Calculated properties

HSE06@PBE gives a sheet of AuBr an electron affinity of 2.80 eV. GGA-PBE predicts that the (11-20) surface of Zn2SSe (space group R3m) (5.9 Å film) has an electron affinity of 3.72 eV. PBE+D3(BJ) predicts that a freestanding sheet of WMo2S6 (space group Cm) (2-layer) (remark: doubtful) has an electron affinity of 4.03 eV. GGA-PBE gives a silver copper sulfide(1 0 0) slab (space group Cmcm) (film thickness 3.9 Å) an electron affinity of 2.96 eV. HSE06@PBE gives an ordered Cs0.5Rb0.5O(1 0 0) slab (space group Imm2) (film thickness 8.4 Å) an electron affinity of 0.81 eV. LDA predicts that a sheet of GeBiSbTe4 (space group R3m) (1 layer) has an electron affinity of 4.37 eV. GGA-PBEsol predicts that the (0001) surface of InGaO3 (space group R-3) (14.3 Å film) has an electron affinity of 4.64 eV. HSE03 gives the (010) surface of HfZrO4 (space group Pmmn) (5.4 Å film) an electron affinity of 1.94 eV. HSE gives a freestanding sheet of gallium(II) telluride an electron affinity of 3.32 eV. HSE06@PBE gives a BaGa2As2(0 1 0) slab (space group P21/c) (film thickness 14.8 Å) an electron affinity of 2.40 eV. r²SCAN gives a marcasite-type osmium diphosphide(0 1 0) slab (film thickness 8.8 Å) an electron affinity of 5.14 eV. GGA-PBE predicts that a BaZnPF(1 0 0) slab (space group P4/nmm) (film thickness 6.3 Å) has an electron affinity of 2.89 eV.